DFT results

DFT (PBEsol) gives BiAg<sub>4</sub>Li<sub>8</sub>Sb<sub>3</sub> in P-43m, no. 215 (remark: doubtful: the cell and its end members may not have kept one structure) an enthalpy of mixing ΔH<sub>mix</sub> from the F-43m end members Li<sub>2</sub>AgBi and Li<sub>2</sub>AgSb of 1.564 meV atom⁻¹.

DFT (PBE) predicts that Bi<sub>3</sub>Ag<sub>4</sub>Li<sub>8</sub>Sb in P-43m, no. 215 (remark: doubtful: it includes the strain energy of another functional's geometry) has an enthalpy of mixing ΔH<sub>mix</sub> from the F-43m end members Li<sub>2</sub>AgBi and Li<sub>2</sub>AgSb of 1.383 meV atom⁻¹.